{"compound": "baddeleyite-type HfO2", "system": "Ta_Hf-La_Hf associate, charge -1, spin 1/2, about C1 symmetry, nucleus: La with 7 O at 2.25 to 2.45 Å, part of the defect, 3.35 Å from the atom with the most spin", "method": "HSE06", "remark": "hardly checked against measurements for such a metal; the isotropic part lacks core polarization", "isotropic ¹³⁹La hyperfine coupling a [MHz]": 0.59, "axial ¹³⁹La hyperfine coupling b (A∥ = a + 2b) [MHz]": 0.49}
{"compound": "O-covered Ir(111) (0.25 ML, fcc sites, 2×2)", "system": "surface O atom (bonded to Ir, and to Nb of the adsorbate; 0.9 Å above the adsorbate-free surface's top heavy atom) beside reacted NbCl5 (split into Cl4Nb (on Ir and O) and Cl (on Ir)), coverage 0.98 per nm²", "method": "r2SCAN ΔSCF on r2SCAN+rVV10 geometries", "remark": "its lab check passed, but had no case like this; other products may be lower", "core-level O 1s binding energy (from the Fermi level, calibrated to one measured line) [eV]": 529.85}
{"compound": "bond scission Si2H6* → SiH3SiH2* + H* on Ru/Si-terminated CsCl-structure RuSi(110) bearing 2.1 coadsorbed trimethylenemethane per nm²", "system": "0.97 nm² cell, tmm: trimethylenemethane", "method": "optB88-vdW//rev-vdW-DF2", "remark": "not checked against measurements; an adsorbate has partly split; it may split as it lands; a bond is so stretched that an adsorbate may be little more than its pieces", "reaction energy (each species adsorbed separately) [eV]": -0.23}
{"compound": "bare (100)-oriented copper surface", "system": "C atom (in C6H16NSi; bonded to H, N and 2 C; one of 2 alike) of reacted SiH3(NiPr2) (split into C6H16NSi (on Cu) and H (on Cu)), coverage 0.99 per nm²", "method": "RPBE ΔSCF on r2SCAN+rVV10 geometries", "remark": "not checked against measurements; other products may be lower; the hole is probably overscreened in this small cell", "core-level C 1s binding-energy shift (relative to C bonded to H, N and 2 C in gaseous SiH3(NiPr2), after adding the adsorbate-free surface's work function) [eV]": -1.32}
{"compound": "dissociation of adsorbed SiBr2I to adsorbed SiBr2 and I on Sc/Si-terminated ScSi(010) (unit cell with c < a < b)", "method": "r2SCAN+rVV10//rev-vdW-DF2", "remark": "the same calculation in rev-vdW-DF2 missed its lab check; the saddle is mainly another motion than the bond's breaking; further bonds break past the saddle", "activation barrier from the adsorbed reactant [eV]": 0.14}
{"compound": "CH3OH* → CH3* + OH* on Si-terminated Mo5Si3(110)", "method": "rev-vdW-DF2", "remark": "this method missed its lab check; a structure isn't fully relaxed", "activation barrier from the adsorbed reactant [eV]": 0.93, "energy of the transition state relative to the gas-phase reactant [eV]": 0.30}
{"compound": "gallium vacancy near the interface of Al2SiO5 with the (0001) surface of GaN", "system": "0.8 Å into the GaN from interface 1, the Ga face, (0001), of GaN against Al2SiO5, at a site bonded to 3 N + 1 O", "method": "HISS", "remark": "one site in one model; the same calculation in HSE06 missed its lab check", "transition level above valence band of GaN (+1/-1) [eV]": 1.57, "transition level above valence band of GaN (-1/-2) [eV]": 2.38, "transition level above valence band of GaN (-2/-3) [eV]": 3.11}
{"compound": "(101)-oriented alpha-cristobalite SiO2 with 4.9 Q3 Si-OH surface sites per nm²", "system": "band of the Si-O stretch of O bonded to Hf and Si (mixed with the antisymmetric Hf-O stretch of O bonded to Hf and Si; the lower in wavenumber of 2 such; one mode per cell) at the reacting site after the step Hf-O-H* + SiMe3(NMe2) → Hf-O-SiMe3* + HNMe2 (earlier: HfCl4 binds at O-H and loses Cl as HCl, then H2O replaces the grafted group's Cl with OH, releasing HCl (three times)), 1.6 nm² cell", "method": "PBEsol", "remark": "not checked against measurements; another conformer than in r2SCAN+rVV10; a dipole slope is far from the other methods'; the product may have lower forms; rough, from few k-points", "infrared intensity (per cell, summed over both in-plane directions) [km/mol]": 280}
{"compound": "O at an interstitial site near the interface between (1-100)-oriented 4H-SiC and its SiO2 overlayer", "system": "5.5 Å into the 4H-SiC from interface 2, bonded to 1 C + 1 Si at charge 0, bonded to 4 Si at charge -2", "method": "r2SCAN", "remark": "one site in one model; shallow levels aren't counted; its depth differs with its charge", "stable charge with the Fermi level at the VBM of 4H-SiC [e]": 0.00, "stable charge with the Fermi level at the CBM of 4H-SiC [e]": -2}
{"compound": "interstitial H close to the interface of Al2O3 on the In-terminated (001) surface of InP", "system": "9.1 Å into the InP from interface 1, the upper cation-terminated (001) face of InP against Al2O3, bonded to 1 P at charge +1, bonded to 1 In at charge -1, Fermi level at the VBM of InP, against H2 molecules", "method": "HISS", "remark": "one site in one model; its depth differs with its charge; not checked against measurements", "formation energy (charge -1) [eV]": 2.98}
{"compound": "clean C54-TiSi2(001)", "system": "surface Ti atom (bonded to 8 Si, and to Cl of the adsorbate; 0.1 Å above the adsorbate-free surface's top heavy atom; one of 4 alike) beside reacted GeCl4 (split into Ge (on Si) and 4 × Cl (on Ti)), coverage 0.64 per nm²", "method": "PBEsol ΔSCF on r2SCAN+rVV10 geometries", "remark": "its lab check passed, but had no case like this; the thin slab distorts; the surface is metastable, as it has a lower form; its calibration, in a metal, may not carry over; other products may be lower", "core-level Ti 2p3/2 binding energy (from the Fermi level, calibrated to one measured line) [eV]": 454.17}
{"compound": "a-In-Zn-O (cation ratio In:Zn = 1:3)", "system": "In atom (bonded to 4 O; 3.70 Å from the defect) at an O vacancy (charge +2; the missing O was bonded to 4 Zn; nearest metals Zn at 1.9 Å, Zn at 2.1 Å, Zn at 2.4 Å, Zn at 2.9 Å and Zn at 2.9 Å)", "method": "r2SCAN", "remark": "not checked against measurements; a learned potential made the glass; without the cell's charged background, about 0.2 eV higher per unit of positive charge; with the core hole its sign may differ", "initial-state In 1s binding-energy shift (relative to its element's mean in the defect-free film) [eV]": 0.52, "initial-state In 1s binding-energy shift (relative to the same atom without the defect) [eV]": 0.05}
{"compound": "anatase-type TiO2 with a clean exposed (101) plane", "system": "ordered monolayer of the phosphonic acid C12H24F3O3P (R-PO(OH)2 → RPO3H* + H*, R = 12,12,12-trifluorododecyl, H* on a surface anion)", "method": "optB88-vdW on rev-vdW-DF2 geometries", "remark": "not checked against measurements; a small difference, which magnifies errors", "reaction energy per added molecule (on going from 2.58 to 3.45 per nm², negative if favourable) [eV]": -3.4}
{"compound": "amorphous In-Zn oxide (In:Zn = 5:1)", "system": "O atom (neighbours In at 2.11 Å (which has 5 O), In at 2.16 Å (6 O), In at 2.31 Å (6 O), In at 2.36 Å (6 O)), defect-free, quenched sample 3, 1 eV broadening, energy scale calibrated to ZnO's measured peak", "method": "r2SCAN with a full core hole", "remark": "not checked against measurements; a learned potential made the glass", "peak cross-section of the O K-edge absorption (1st of 3 peaks) [Mb]": 0.99, "peak cross-section of the O K-edge absorption (2nd of 3 peaks) [Mb]": 0.80, "peak cross-section of the O K-edge absorption (3rd of 3 peaks) [Mb]": 0.33}
{"compound": "polar orthorhombic Hf0.25Zr0.75O2 (space group 29) with cation-site Mg at 3.12% and compensating O vacancies on 1.56% of the O sublattice", "system": "stress-free, one quasi-random Zr24Hf7MgO63 cell", "method": "r2SCAN+rVV10", "mean static permittivity (at fixed strain)": 24.0, "static permittivity along the long axis a (at fixed strain)": 20.5, "static permittivity along b (at fixed strain)": 25.3, "static permittivity along the polar axis c (at fixed strain)": 26.2}
{"compound": "amorphous In-Ga-Zn oxide (In:Ga:Zn = 3:1:1)", "system": "In atom (bonded to 6 O; 3.73 Å from the defect) at an O vacancy holding two H (charge +2; as one H on metal and a hydroxyl; the missing O was bonded to 4 In; nearest metals In at 2.1 Å, In at 2.5 Å, In at 2.6 Å, In at 3.1 Å and In at 3.7 Å)", "method": "r2SCAN", "remark": "not checked against measurements; a learned potential made the glass; without the cell's charged background, about 0.2 eV higher per unit of positive charge; with the core hole its sign may differ", "initial-state In 1s binding-energy shift (relative to its element's mean in the defect-free film) [eV]": 0.05, "initial-state In 1s binding-energy shift (relative to the same atom without the defect) [eV]": 0.00}